Calculated properties

| formula | symmetry | case | functional | remark | result |
|---|---|---|---|---|---|
| Zn3S2Se | Imm2, no. 44 | (010) facet, 17.3 Å thick | r2SCAN meta-GGA | - | surface energy σ 0.55 J m⁻² |
| barium monosilicide | Cmcm, no. 63 | - | DFT-LDA | - | calculated bandgap energy 0.00 eV |
| GaIn4P2As3 | Imm2, no. 44 | - | PET-OMat-S (machine-learned potential) | - | Hill shear modulus 30.13 GPa; Hill-averaged Young's modulus 76.18 GPa; highest zone-center phonon frequency of the computed cell 320.3 1/cm; ΔE_mix vs. Imm2 Ga5P2As3 and Imm2 In5P2As3 6.169 meV per atom; Poisson's ratio ν_H in the Hill approximation 0.264; empirically predicted hardness H_V 4.549 GPa |
| Pb3Ag | Fm-3m, no. 225 | - | r2SCAN meta-GGA | doubtful: the cell and its end members may not have kept one structure | mixing energy relative to Pb and Ag in the Im-3m structure 132.6 meV per atom |